{"formula": "ZrSnF₆", "sg": "P2/c, No. 13", "xc": "r2SCAN+rVV10", "electron effective mass in a direction tilted 3 degrees from the c axis [m_0]": 0.68, "CB effective mass me* at 3° from the a* direction [m_0]": 2.1, "electron effective mass me* along the b direction [m_0]": 11}
{"formula": "BaSn₂F₆", "sg": "C2/c, No. 15", "xc": "r²SCAN", "dE_g/dP [meV/GPa]": -45.6, "calculated derivative of the band gap with respect to ln V [eV]": 1.13, "calculated volume deformation potential of the minimum direct band gap [eV]": 1.13, "bulk modulus (K) [GPa]": 24.7}
{"formula": "ZnVF₆", "sg": "P-1, No. 2", "xc": "r2SCAN+U", "stiffness coefficient c45 [GPa]": 0.6, "stiffness coefficient c46 [GPa]": 3.3, "stiffness coefficient c56 [GPa]": -8.1}
{"formula": "Ag₂PdBr₄", "sg": "Cmce, No. 64", "xc": "r2SCAN+rVV10", "average QTAIM charge of Ag [e]": 0.53, "average QTAIM charge of Pd [e]": 0.48, "average QTAIM charge of Br [e]": -0.38}